Calculated properties

Formula	Space group	Case	Theory	Remark	Result
surface reaction AlCl3(ads) → AlCl2(ads) + Cl(ads) on Al/Co-terminated CoAl(110) initially covered with CH2CHCH2 at 3.3 per nm²	-	slab area 0.91 × 10⁻¹⁴ cm² per cell	harmonic transition-state theory on rev-vdW-DF2	this method missed its lab check on clean surfaces' barriers; the barrier may be too high, as the path starts above the reactants' lowest state; the saddle has no imaginary mode on a rigid slab; the layer rearranges into a higher form than its reference, and a lower one may exist; may be too fast, as any rise to the separated fragments isn't counted	log10 of the forward rate constant in s⁻¹ (200 °C) 5.5; log10 of the forward rate constant in s⁻¹ (300 °C) 6.7; log10 of the forward rate constant in s⁻¹ (400 °C) 7.6; log10 of the reaction probability per collision from the gas (300 °C, if the layer doesn't block it) 0.0
Si dangling bond (backed by three C) with added Br near the interface of nitrided SiO2 on the polar faces of 4H-SiC	-	depth 0.7 Å into 4H-SiC measured from interface 1, the (0001) Si face of 4H-SiC facing nitrided SiO2	HISS	one site in one model; shallow levels aren't counted; a lower structure may be missing; its depth differs with its charge	stable charge across the gap of 4H-SiC 0.00 e
WC	P-6m2	F trapped at a vacancy of W, F next to 2 W and 6 C	RPBE on rescaled r2SCAN geometries	not checked against measurements	binding energy of interstitial F to the vacancy (positive if they attract, without zero-point energy) 3.56 eV; binding energy of interstitial F to the vacancy (positive if they attract, with zero-point energy from r2SCAN) 3.59 eV
tetragonal molybdenum disilicide (MoSi2)	I4/mmm, no. 139	decohesion at a (001) layer of ruthenium atoms substituting for molybdenum, C11b structure, Ru sheet of 2.44 nm⁻² or 1 per 4 primitive surface cells, uncharged cell, fracture plane between atomic layers spaced 1.33 Å, Si outermost on each face	DFT (r2SCAN)	-	rigid separation energy (at a rigid opening of 2.2 Å) 4.404 J/m²; rigid separation energy (rigidly separated, far apart) 4.737 J/m²
transition state for the gas-phase protolysis reaction Hf(CH3O)4 + CH3SH → Hf(CH3O)3(CH3S) + CH3OH	-	via the spin-singlet route	ωB97X-D3(BJ)	-	H-O distance (forming bond) 1.24 Å; H-O Mayer bond order (forming bond) 0.37
(0001) face of ruthenium with 25% of its hcp hollows filled by oxygen in a 2×2 superstructure	-	I atom (bonded to Si, and to Ru of the surface; one of 3 alike) of intact adsorbed SiI4, adsorbed at an areal density of 0.99/nm²	PBEsol ΔSCF on r2SCAN+rVV10 geometries	not checked against measurements; at best metastable, as a reacted form is lower	core-level I 3d5/2 binding-energy shift (relative to I bonded to Si in gaseous SiI4, after adding the adsorbate-free surface's work function) -1.48 eV
monoclinic HfO2	P21/c	Pd on Hf's site, charge -1, spin 1/2, about C1 symmetry, nucleus: O with 1 Pd at 1.97 Å and 2 Hf at 2.05 to 2.07 Å, 1.97 Å from the atom with the most spin	DD-PBE0 on HSE06 geometries	-	isotropic ¹⁷O hyperfine coupling a -9.39 MHz; axial ¹⁷O hyperfine coupling b (A∥ = a + 2b) -3.39 MHz; quadrupole coupling eQVzz/h of ¹⁷O -6.60 MHz; net spin on the atom (in its Voronoi cell) 0.015 electrons
amorphous Si3N4 with 4.3 NH2 and 4.3 NH per nm²	-	reaction NH2* + H2O2 → OOH* + NH3 (surface group's replacement), simulation box cross-sectional area: 1.16 nm2	r2SCAN+rVV10	not checked against measurements; its edge-sharing tetrahedra may be unusually reactive; one patch of a glass that a learned potential made	activation barrier (from the adsorbed state) 1.14 eV; transition-state energy (relative to the separated reactants) 0.08 eV; reverse barrier (from the adsorbed products) 0.93 eV
orthorhombic disilicon dinitride oxide (Si2N2O)	Cmc2_1, no. 36	complex formed by a substitutional F impurity at the O site and a substitutional P impurity at the Si site (FO–PSi), charge -1, spin 1/2, about C1 symmetry, nucleus: F with 1 Si at 1.59 Å, part of the defect, 3.33 Å from the atom with the most spin	PBEsol on HSE06 geometries	this charge is never the stable one	net spin on the atom (in its Voronoi cell) 0.000 electrons
homogeneous gas-phase protolytic reaction between B(CH3)(OH)2 and H2O producing B(OH)3 and CH4	-	-	ωB97M-V//ωB97X-D3(BJ)	-	Eckart tunneling factor at the highest transition state (100 °C) 5.6; Eckart tunneling factor at the highest transition state (200 °C) 2.5; Eckart tunneling factor at the highest transition state (300 °C) 1.8; Eckart tunneling factor at the highest transition state (400 °C) 1.5
homogeneous gas-phase protolytic reaction between WOFI3 and HI producing WOI4 and HF	-	-	CCSD(T)//ωB97X-D3(BJ)	the same calculation in ωB97M-V missed its lab check on activation energies; its basis overbinds saddles with such heavy atoms, so the barrier is probably too low	activation enthalpy at 298 K (from separated reactants, singlet path) 39.3 kJ/mol
m-zirconium dioxide	-	complex formed by a substitutional Ga impurity at the Zr site and a substitutional Sc impurity at the Zr site (GaZr–ScZr), charge -1, spin 1/2, about C1 symmetry, nucleus: Ga with 6 O at 1.92 to 2.11 Å, part of the defect, 2.11 Å from the atom with the most spin	hybrid DFT (HSE06)	this charge is never the stable one; the isotropic part lacks core polarization	isotropic ⁶⁹Ga hyperfine coupling a -53.2 MHz; axial ⁶⁹Ga hyperfine coupling b (A∥ = a + 2b) -0.92 MHz
In-Ga-Zn oxide (amorphous, 3:2:1 metal atomic ratio)	-	O atom (bonded to 2 In and 1 Ga; 3.01 Å from the defect) at an O vacancy with one H 3.5 Å away (charge -1; as H on metal; the missing O was bonded to 1 Ga and 3 Zn; the metals nearest to the vacant site are Zn at 1.5 Å, Ga at 1.7 Å, Zn at 2.0 Å, In at 3.3 Å and Ga at 3.5 Å)	DFT (r2SCAN)	not checked against measurements; a learned potential made the glass; metals trap two of the electrons, and in HSE06 such forms are almost never as stable as charge +1; without the cell's charged background, about 0.2 eV higher per unit of positive charge; with the core hole its sign may differ	initial-state O 1s binding-energy shift (relative to its element's mean in the defect-free film) -0.17 eV; initial-state O 1s binding-energy shift (relative to the same atom without the defect) -0.21 eV
gas-phase PtF6 + BCl3 ligand-exchange product complex before dissociation into PtClF5 and BCl2F	-	2S+1 = 3	ωB97X-D3(BJ)	-	Pt-F distance (bond that the reaction breaks) 3.45 Å; Pt-F Mayer bond order (bond that the reaction breaks) 0.00; B-Cl distance (bond that the reaction breaks) 3.29 Å; B-Cl Mayer bond order (bond that the reaction breaks) 0.00; Pt-Cl distance (bond that the reaction forms) 2.28 Å; Pt-Cl Mayer bond order (bond that the reaction forms) 0.75
(101) surface of α-cristobalite SiO2 with OCH3 at a coverage of 4.9 nm⁻²	-	surface O atom (bonded to Si, and to Ga of the adsorbate; 1.3 Å below the adsorbate-free surface's top heavy atom) beside reacted GaMe3 (split into C2H6Ga (on O) and C2H6 (with CH3 from the slab, with no bond to the surface)), adsorbed at an areal density of 0.61/nm²	r2SCAN on r2SCAN+rVV10 geometries	other products may be lower	Bader charge of O (ground state) -1.50 e; Bader charge of O (with the core hole, counting its charge) -0.85 e
In_i near the amorphous SiO2/amorphous InGaZnO4 interface, model 2	-	host a-SiO2, depth from interface 2: 3.7 Å, bonded neighbors: 4 O at q = +3, 1 O at q = +1	hybrid DFT (HSE06)	one site in one model; includes a wider rearrangement of the stack; not converged with the cell's size; an unsure charge correction; this method missed its lab check	effective correlation energy U (charge +2) -1.16 eV
amorphous Ga-Zn oxide (Ga:Zn = 1:1)	-	Ga atom (bonded to 4 O; 3.29 Å from the defect) at an O vacancy with one H 2.2 Å away (charge -1; as H on metal; the missing O was bonded to 1 Ga and 3 Zn; the metals nearest to the vacant site are Ga at 1.5 Å, Zn at 1.7 Å, Zn at 1.8 Å, Zn at 2.0 Å and Ga at 3.3 Å)	DFT (r2SCAN)	not checked against measurements; a learned potential made the glass; metals trap two of the electrons; without the cell's charged background, about 0.2 eV higher per unit of positive charge; with the core hole its sign may differ	initial-state Ga 1s binding-energy shift (relative to its element's mean in the defect-free film) -0.11 eV; initial-state Ga 1s binding-energy shift (relative to the same atom without the defect) 0.20 eV
OH-terminated α-Al2O3(0001) with 15.3 bridging OH nm⁻²	-	band of the C-C stretch of CH bonded to two C and Ru (mixed with the bend of CH bonded to two C and Ru; C-C stretch of CH2 bonded to two C; the higher in wavenumber of 2 such; one mode per cell) at the reacting site after the step O-H* + Ru(EtCp)2 → O-Ru(EtCp)* + EtCpH, computational cell 1.4 nm² in area	rev-vdW-DF2	the product may have lower forms	mean length of the stretching bonds 1.445 Å
gas-phase abstraction Si(CH3)3(N(CH3)2) + Br → Si(CH3)3(N(CH2)(CH3)) + HBr	-	-	collision-limit rate theory on PBE0-D3(BJ)//ωB97X-D3(BJ)	no saddle was found, and the real rate may be far lower	log10 of an upper bound on the rate constant in cm³ molecule⁻¹ s⁻¹ (100 °C, high-pressure limit) -9.6; log10 of an upper bound on the rate constant in cm³ molecule⁻¹ s⁻¹ (200 °C, high-pressure limit) -9.5; log10 of an upper bound on the rate constant in cm³ molecule⁻¹ s⁻¹ (300 °C, high-pressure limit) -9.4; log10 of an upper bound on the rate constant in cm³ molecule⁻¹ s⁻¹ (400 °C, high-pressure limit) -9.4
hydroxylated rutile SnO2(110), with 4.7 terminal OH and 4.7 bridging OH per nm²	-	surface O atom (bonded to 2 Sn, and to Zn of the adsorbate; 0.7 Å below the adsorbate-free surface's top heavy atom) beside the adsorbed product of the step O-H* + ZnEt2 → O-ZnEt* + C2H6, coverage 0.78 per nm²	r2SCAN ΔSCF on r2SCAN+rVV10 geometries	its lab check passed, but had no case like this; the product may have lower forms	core-level O 1s binding energy (from the vacuum level of the adsorbate-free surface, calibrated to one measured line) 535.78 eV; core-level O 1s binding-energy shift (relative to the substrate's own line) -0.23 eV; initial-state part of the O 1s shift (relative to the substrate's own line) -0.31 eV; final-state (screening) part of the O 1s shift (relative to the substrate's own line) 0.08 eV
isolated (10-10)-oriented La2O3 film with 4 cation layers, taken from the hexagonal P-3m1 structure	-	indexing cell 3.9 × 3.9 × 6.1 Å, surface cell 2×1, H2O coverage per face: 5 per 48 Å²	r2SCAN+rVV10	not checked against measurements	mean bond length in cation layer 1 (counted from the surface, mean of both faces) 2.526 Å; mean bond length in cation layer 2 (counted from the surface, mean of both faces) 2.448 Å
polar o-ZrO2 co-doped with cation-site Y (6.25%) and anion-site Cl (3.12%)	-	fully relaxed (zero stress), one Zr30Y2O62Cl2 SQS realization, single ferroelectric domain, Voigt axes 1 ∥ long lattice vector and 3 ∥ P counted from fluorite	DFT (PBEsol)	not checked against measurements	elastic constant C11 343 GPa; elastic constant C22 338 GPa; elastic constant C33 325 GPa; elastic constant C23 112 GPa; elastic constant C13 100 GPa; elastic constant C12 137 GPa
wurtzite Al0.75Sc0.25N with Mg on 4.17% of the cation sites and Si on 4.17% of the cation sites	-	stress-free, one quasi-random Al32Sc12Si2Mg2N48 cell, uniform polarization reversal through the layered hexagonal structure	HSE06 on r2SCAN+rVV10 geometries	not checked against measurements	switching barrier 121.1 meV per formula unit
cubic Ga3AlP4	P-43m, no. 215	H at an interstitial site (H(i)), chemically ordered alloy	DD-RSH-CAM	-	distance from the H atom to its nearest neighbour, P (charge +1) 1.42 Å; distance from the H atom to its nearest neighbour, Al (charge -1) 1.75 Å